amorphous InGaZnO4 with 6.9 OH per nm², surface O atom (bonded to Ga and In, and to Zn of the adsorbate; 2.2 Å below the adsorbate-free surface's top heavy atom) beside intact adsorbed ZnCl2, coverage 0.86 per nm² / HSE06 ΔSCF on r2SCAN+rVV10 geometries (remark: its lab check passed, but had no case like this; one small patch, and a learned potential made the glass; the surface is metastable, as it has a lower form; a bond of the surface opens) / core-level O 1s binding energy (from the vacuum level of the adsorbate-free surface, calibrated to one measured line): 535.20 eV / core-level O 1s binding-energy shift (relative to the substrate's own line): 0.66 eV
α-cristobalite SiO2(101) slab with single (Q3) silanols at a coverage of 4.9 nm⁻², surface O atom (bonded to H and Si, and to Al of the adsorbate; 0.1 Å below the adsorbate-free surface's top heavy atom) beside reacted AlCl (turned into AlClHO (with OH from the slab, on O and Si)), coverage 0.61 per nm² / HSE06 ΔSCF on r2SCAN+rVV10 geometries (remark: its lab check passed, but had no case like this; other products may be lower) / core-level O 1s binding energy (from the vacuum level of the adsorbate-free surface, calibrated to one measured line): 540.06 eV / core-level O 1s binding-energy shift (relative to the substrate's own line): 2.11 eV
TiN(001)/m-ZrO2(010)/TiN(001) stack with 5.5 extra O atoms per nm², added O atom (bonded to 6 Ti at 2.16 to 2.27 Å; 4.3 Å into the electrode from the electrode's outer plane) at O on N's site (4.3 Å into the electrode from the electrode's outer plane) in a stack / LAK ΔSCF on r2SCAN geometries (remark: atoms' shifts narrowly missed their lab check; one small model of the interface) / core-level O 1s binding energy (from the Fermi level, calibrated to one measured line): 531.33 eV
Ru(0001), with a quarter layer of O in hcp hollows (2×2), surface O atom (bonded to 2 Ru, and to Ti of the adsorbate; 0.5 Å above the adsorbate-free surface's top heavy atom) beside intact adsorbed TiI4, coverage 0.99 per nm² / RPBE ΔSCF on r2SCAN+rVV10 geometries (remark: its lab check passed, but had no case like this; partly dissociated, with a bond stretched by over 18%; at best metastable, as a reacted form is lower; a bond of the surface opens) / core-level O 1s binding energy (from the Fermi level, calibrated to one measured line): 530.15 eV
bare monoclinic ZrO2(-111), O atom (bonded to C, and to Zr of the surface; accepting an H bond from O) of intact adsorbed acetylacetone (enol), coverage 0.75 per nm² / PBEsol ΔSCF on r2SCAN+rVV10 geometries (remark: its lab check passed, but had no case like this; at best metastable, as a reacted form is lower) / core-level O 1s binding energy (from the vacuum level of the adsorbate-free surface, calibrated to one measured line): 536.09 eV / core-level O 1s binding-energy shift (relative to the substrate's own line): 0.75 eV
amorphous HfO2 with 6.7 OH groups/nm², surface O atom (bonded to H and Hf; accepting an H bond from O, donating an H bond to O; 1.5 Å below the surface's top heavy atom; one of 2 alike) / r2SCAN ΔSCF on r2SCAN+rVV10 geometries (remark: its lab check passed, but had no case like this; one small patch, and a learned potential made the glass) / core-level O 1s binding energy (from the vacuum level, calibrated to one measured line): 535.20 eV / core-level O 1s binding-energy shift (relative to the substrate's own line): 0.85 eV / initial-state part of the O 1s shift (relative to the substrate's own line): -0.16 eV / final-state (screening) part of the O 1s shift (relative to the substrate's own line): 1.01 eV
bare (100)-oriented silicon surface with asymmetric dimers in a primitive (2×2) pattern, O atom (in CO; bonded to C) of reacted Mo(CO)6 (split into C5MoO5 (on Si) and CO (on Si)), coverage 0.85 per nm² / PBEsol ΔSCF on r2SCAN+rVV10 geometries (remark: its lab check passed, but had no case like this; other products may be lower; less sure, as electrons probably drifted into a level that the hole pulls down) / core-level O 1s binding energy (from the vacuum level of the adsorbate-free surface, calibrated to one measured line): 538.32 eV
hydroxyl-covered anatase TiO2(001) with a terminal OH density of 4.7 × 10¹⁴ cm⁻², surface O atom (bonded to Ti; accepting an H bond from N, accepting an H bond from O; 0.2 Å below the adsorbate-free surface's top heavy atom) beside reacted SiMe2(NMe2)2 (turned into C6H19N2Si (with H from the slab, with no bond to the surface)), coverage 0.78 per nm² / HSE06 ΔSCF on r2SCAN+rVV10 geometries (remark: its lab check passed, but had no case like this; the real surface's full reconstruction is left out; other products may be lower) / core-level O 1s binding energy (from the vacuum level of the adsorbate-free surface, calibrated to one measured line): 535.22 eV / core-level O 1s binding-energy shift (relative to the substrate's own line): -0.53 eV
p(2×1)-O/Mo(110) (0.5 ML, threefold hollow), surface O atom (bonded to 3 Mo, and to Si of the adsorbate; 0.3 Å above the adsorbate-free surface's top heavy atom) beside reacted SiH2Cl2 (split into ClH2Si (on O) and Cl (on Mo)), coverage 0.89 per nm² / PBEsol ΔSCF on r2SCAN+rVV10 geometries (remark: its lab check passed, but had no case like this; other products may be lower) / core-level O 1s binding energy (from the Fermi level, calibrated to one measured line): 531.99 eV
Si0.5Ge0.5(100), with OH on each dimer's Si and H on its Ge, on alternate sides of the row, surface O atom (bonded to Si, and to Hf of the adsorbate; level with the adsorbate-free surface's top heavy atom) beside the adsorbed product of the step O-H* + Hf(NMe2)4 → O-Hf(NMe2)3* + HNMe2, coverage 0.82 per nm² / HSE06 ΔSCF on r2SCAN+rVV10 geometries (remark: its lab check passed, but had no case like this; one random arrangement of the alloy; the product may have lower forms) / core-level O 1s binding energy (from the vacuum level of the adsorbate-free surface, calibrated to one measured line): 534.85 eV
clean α-Al2O3(0001) surface, surface O atom (bonded to 3 Al, and to Zr of the adsorbate; level with the adsorbate-free surface's top heavy atom; one of 3 alike) beside intact adsorbed Zr(NEtMe)4, coverage 0.73 per nm² / PBEsol ΔSCF on r2SCAN+rVV10 geometries (remark: its lab check passed, but had no case like this) / core-level O 1s binding energy (from the vacuum level of the adsorbate-free surface, calibrated to one measured line): 535.78 eV / core-level O 1s binding-energy shift (relative to the substrate's own line): 0.31 eV
uncovered (111) face of iridium, O atom (in ClMoO2; bonded to Mo, and to Ir of the surface; one of 2 alike) of the adsorbed product of the step MoO2Cl2 → MoO2Cl* + Cl*, coverage 0.98 per nm² / PBEsol ΔSCF on r2SCAN+rVV10 geometries (remark: its lab check passed, but had no case like this; the product may have lower forms) / core-level O 1s binding energy (from the Fermi level, calibrated to one measured line): 530.30 eV